SnTaS2 (space group P63/mmc, No. 194) was studied in r2SCAN+rVV10, where its average interband ε_2 from 800 to 2500 nm equals 10.9, its volume-normalized absorption cross-section of a small spherical particle in water, averaged over λ = 700–1350 nm equals 6.2 μm² per μm³ and its volume-normalized absorption cross-section of a small spherical particle in water, averaged over λ = 400–700 nm equals 19.4 μm² per μm³.
Within r2SCAN+rVV10, InSn4Sb7 (space group P3m1, No. 156) is found to have an average interband ε_2 from 800 to 2500 nm of 10.1, a volume-normalized absorption cross-section of a small spherical particle in water, averaged over λ = 700–1350 nm of 2.5 μm² per μm³ and a volume-normalized absorption cross-section of a small spherical particle in water, averaged over λ = 400–700 nm of 9.2 μm² per μm³.